a mean-field microkinetic model on rev-vdW-DF2 (worse than guessing on published processes) predicts that (0001)-oriented Co coated with Co by thermal ALD (CoCp(CO)2, then N2O) (doses: 10 Pa for 2 s then 100 Pa for 10 s, with 5 s purges) (remark: this model missed its lab check; may miss an oxide, with no Hubbard U; the model has no sink for the precursor's carbon, so any that stays limits growth; self-limited growth) has a net Co growth per cycle at 300 °C of 3.6 atoms/nm² and a net Co growth per cycle at 400 °C of 3.7 atoms/nm².
a mean-field microkinetic model on rev-vdW-DF2 (worse than guessing on published processes) predicts that CoSi2-on-CoSi2(110) thermal ALD (Co/Si surface termination) with Co(iPr-dad)2, Si2Cl6 and H2 dosed in that order (doses: 10 Pa for 2 s then 100 Pa for 10 s then 100 Pa for 10 s, with 5 s purges, iPr-dad: 1,4-diisopropyl-1,4-diazabutadiene) (remark: this model missed its lab check; the model has no sink for the precursor's carbon, so any that stays limits growth; no growth of CoSi2, with solid Si3N4 favoured; that may be false, as this functional puts deposition too far uphill) has a net Co growth per cycle at 100 °C of 0.00 atoms/nm², a net Si growth per cycle at 100 °C of 0.00 atoms/nm², a net Co growth per cycle at 200 °C of 0.00 atoms/nm² and a net Si growth per cycle at 200 °C of 0.00 atoms/nm².